DFT results

* NbSiO₄ (I4₁/amd), He in an interstitial position: r²SCAN E_bind (single He interstitial) -1.60 eV, relaxation volume of one He interstitial 2.6 Å^3, net spin moment change of the simulation cell after inserting one helium atom 0.00 μ_B
* PdCd3 (I4/mmm), (001) surface: r²SCAN surface energy σ 0.87 J m⁻²